Calculated properties

| Crystal | System | Functional | Remark | Increase in resistance-area product over the clean boundary [fΩ m²] | Resistance–area product (RA) [fΩ m²] | Mean electron reflectance with the (5 -14 3) grain as the incident side [%] | Mean electron reflectance with the (-5 -13 6) grain as the incident side [%] | Landauer conductance divided by cross-sectional area [×10¹⁵ S/m²] |
|---|---|---|---|---|---|---|---|---|
| interstitial C at the asymmetric 40.5° grain boundary (5 -14 3)/(-5 -13 6) (Σ23) in bcc Mo | site ranked 78 of 82 from the most stable by a learned potential, 0.66 solute atoms per nm² | r2SCAN + Landauer transport | this method missed its lab check on pure metals' clean boundaries | 0.096 | 1.02 | 55.8 | 55.2 | 0.5420 |